Crystal, Case, Functional, Remark, Result
gas-phase dissociative ionization e⁻ + Ge(SMe)4 → Ge(SMe)3 + SMe⁺ + 2 e⁻, -, r²SCAN-D4//ωB97X-D3(BJ), not checked against measurements, thermochemical threshold at 0 K 11.99 eV
dimerized Si(100)-(2×1) slab with one Si–NH2 and one Si–H bond per dimer (all Si–NH2 on the same side of the row), "band of the symmetric N-H stretch of NH2 bonded to Si (2 modes per cell) at the reacting site after the step N-H* + HfCl4 → N-HfCl3* + HCl, slab model with a cell area of 1.2 nm²", PBEsol, the product may have lower forms, ⟨d⟩ of the stretching bonds 1.022 angstrom